* Cd5OS4 (space group I-4m2, tetragonal): diffusion Monte Carlo on cohesion (with LDA's fixed nodes, against r2SCAN+rVV10) DMC correction to E_coh -0.22 eV atom⁻¹